Simulation summary

| Compound | Symmetry | Case | Method | Remark | Result |
|---|---|---|---|---|---|
| YMn4Sn8 | I4/mmm, No. 139 | - | DFT-PBE | - | largest single-site spin moment (m_max) 3.370 μ_B |
| SnSi4C5 | I-4m2 | +1.12% shear strain between [110] and [001] | DFT-PBE | - | me* 0.30 m_0 |
| LiSnTeSe | R3m, No. 160 | - | DFT-PBE | - | mass per unit volume 5.468 g/cm^3; avg. NN distance rNN 2.862 angstrom; cell parameter a 4.132 angstrom; lattice constant c 20.47 angstrom; mean distance between the lithium site and the 6 closest atoms 2.892 angstrom |
| Li2Zn2AlSb | R3m | +2% uniaxial strain along [0001], other dimensions held | DFT (LDA) | - | avg. NN distance rNN 2.623 angstrom; shortest Li–X distance (X in the first shell) 2.687 angstrom; longest Li–neighbour distance in the first coordination sphere 3.295 angstrom |
| VBiAl2O6 | R3, No. 146 | - | PET-OMat-S (machine-learned potential) | without LO-TO splitting | ω_max(Γ) 681 cm-1 |
| ordered Ge0.5Si0.5C | R3m, No. 160 | - | rVV10 | - | calculated minimum direct band gap 2.161 eV |
| TaPtSe4 | P2/m, No. 10 | - | r2SCAN+rVV10 | - | density of states N(E) averaged over approximately EF ± 0.2 eV 0.510 states/eV per atom |
| ordered Cd0.5Hg0.5S0.875Se0.125 | Pm, No. 6 | (001)-plane biaxial strain: -0.5% | Stillinger-Weber (force field) | - | cell volume per atom 25.2 Å^3/atom |
| MnFeCo6 | P4/mmm | - | DFT-PBE | - | enthalpy of formation 0.05 eV/atom |
| HfPtS2Se2 | P2/m, No. 10 | - | PBE+D3(BJ) | - | bulk modulus B0 38 GPa |
| InGaAl2S5O | P1, No. 1 | - | SevenNet-l3i5 (machine-learned potential) | - | cell volume per atom 19.6 Å^3/atom |
| HfSnC2O8 | I-4m2, No. 119 | at 1.5 GPa | DFT-PBEsol | - | cell parameter a 6.411 angstrom; lattice constant c 5.386 angstrom; mass per unit volume 6.739 g/cm^3; avg. NN distance rNN 1.518 angstrom; mean distance between the tin site and the 8 closest atoms 2.147 angstrom |